Simulation summary

Ga5AlN4P2 (R3) / GW (G₀W₀@r2SCAN) / calculated largest Eg near the Fermi energy: 1.563 eV / calculated energy gap between occupied and unoccupied states: 1.563 eV